| Formula | Space group | Functional | Result | lab value |
|---|---|---|---|---|
| cubic lithium sulfide (Li2S) | No. 225 | DFT (LDA) | density 1.77 g/cm³ | density = 1.63 g/cm³ (fluorite, X-ray) |
| tetragonal SrPdPtH3 | No. 107 | DFT-PBEsol | density 9.34 g/cm³; states at Fermi level 0.19 per eV per atom | - |
| orthorhombic Ba3Au | No. 63 | DFT-r2SCAN | density 5.14 g/cm³ | - |
| wurtz-stannite copper zinc silicon sulfide | - | DFT-r2SCAN | density 4.04 g/cm³; energy above competing phases -15 meV/atom; cohesive energy 3.90 eV/atom | density = 3.968 g/cm³ (wurtz-stannite, 300 K, X-ray) |
| Ag3PS4 | Pmn21 | DFT-r2SCAN | density 4.67 g/cm³; energy above competing phases -21 meV/atom; cohesive energy 3.24 eV/atom | - |
| rhombohedral LiMg3CoO5 | No. 160 | r2SCAN+rVV10 | density 4.07 g/cm³; cohesive energy 5.04 eV/atom | - |
| Sr2Pt | Pnma | DFT-r2SCAN | density 6.57 g/cm³; energy above competing phases 39 meV/atom; cohesive energy 3.76 eV/atom; states at Fermi level 0.25 per eV per atom | - |
| delafossite-type copper tantalum nitride | - | r2SCAN+rVV10 | density 9.21 g/cm³; energy above competing phases 145 meV/atom; cohesive energy 6.25 eV/atom | - |
| matlockite-type BaIF | P4/nmm | r2SCAN+rVV10 | density 5.50 g/cm³; energy above competing phases -72 meV/atom; cohesive energy 4.76 eV/atom | BaIF (P4/nmm): density = 5.45 g/cm³ (Eu-doped) |
| trigonal ScIr2P2 | No. 164 | DFT-r2SCAN | density 10.21 g/cm³; energy above competing phases 67 meV/atom; cohesive energy 6.00 eV/atom; states at Fermi level 0.44 per eV per atom | - |
| Cs2InNbS4 | I-42m | r2SCAN+rVV10 | density 3.86 g/cm³; energy above competing phases 134 meV/atom; cohesive energy 4.12 eV/atom | - |
| orthorhombic KGe2SiP3 | No. 26 | r2SCAN+rVV10 | density 2.95 g/cm³; energy above competing phases 6 meV/atom; cohesive energy 3.81 eV/atom | - |
| monoclinic LiGeSbTe3 | No. 9 | r2SCAN+rVV10 | density 5.73 g/cm³; energy above competing phases 24 meV/atom; cohesive energy 3.01 eV/atom | - |
| Li2Be2SiTe5 | Imm2 | DFT-r2SCAN | density 4.40 g/cm³; energy above competing phases 53 meV/atom; cohesive energy 3.20 eV/atom | - |
| LiLuNiSn | F-43m | r2SCAN+rVV10 | density 9.13 g/cm³; energy above competing phases -27 meV/atom; cohesive energy 4.26 eV/atom | - |
| orthorhombic TaCuGa | No. 63 | DFT-r2SCAN | density 12.27 g/cm³; energy above competing phases -6 meV/atom; cohesive energy 5.15 eV/atom; states at Fermi level 0.32 per eV per atom | - |
| tetragonal CsLiBrCl | No. 129 | r2SCAN+rVV10 | density 3.57 g/cm³; energy above competing phases 27 meV/atom; cohesive energy 3.36 eV/atom | - |
| orthorhombic Ni2F5 | No. 65 | r2SCAN+U | density 3.94 g/cm³; energy above competing phases 70 meV/atom; states at Fermi level 0.13 per eV per atom | - |
| matlockite-type SrBrF | P4/nmm | r2SCAN+rVV10 | density 4.81 g/cm³; energy above competing phases -76 meV/atom; cohesive energy 4.87 eV/atom | - |
| chalcopyrite CuInSe2 | I-42d | r2SCAN+rVV10 | density 5.77 g/cm³; energy above competing phases -32 meV/atom; cohesive energy 3.58 eV/atom; states at Fermi level 0.00 per eV per atom | density = 5.77 g/cm³ (chalcopyrite), cohesive energy = 3.239 eV per atom (heat of atomization) |
| monoclinic AgAuCl2 | No. 12 | optB86b-vdW | density 6.45 g/cm³; energy above competing phases 74 meV/atom | - |
| triclinic Nd6Ti8O25 | No. 2 | DFT-r2SCAN | density 5.56 g/cm³; energy above competing phases 30 meV/atom | - |
| tetragonal ThCuAsO | No. 129 | DFT-r2SCAN | density 9.66 g/cm³; energy above competing phases -61 meV/atom; cohesive energy 6.00 eV/atom; states at Fermi level 0.03 per eV per atom | - |
| trigonal Eu3MgSi2O8 | No. 147 | DFT-r2SCAN | density 6.22 g/cm³; energy above competing phases 8 meV/atom; cohesive energy 6.07 eV/atom | - |